First-principles data

[MACE-MPA-0+D3(BJ) (machine-learned potential)] AsO₂S₄Sb₃ in Cm (remark: doubtful: the cell and its end members may not have kept one structure): ΔH_mix relative to As₂OS₂ (Cmc21) and Sb₂OS₂ (Cmc21) = -0.398 meV atom⁻¹